DFT results

We ran transition-state theory on optB88-vdW//r2SCAN+rVV10 on the reaction WCl5 → WCl4* + Cl* on amorphous HfO₂ with 6.7 OH/nm² (A = 1.19 nm², P = 10 Pa) (remark: r2SCAN+rVV10 missed its lab check on sticking probabilities; a higher saddle may lie on the way; includes a rearrangement of the surface; one patch of a glass that a learned potential made; other bonds change too) and found that its Arrhenius activation energy for reaction from the adsorbed state (250 °C) is 0.37 eV, its lg(k/s⁻¹) for the reaction starting from the adsorbed state, 250 °C is 8.3 and its log10(forward TOF / s⁻¹) at 250 °C, without the back reaction is 4.1.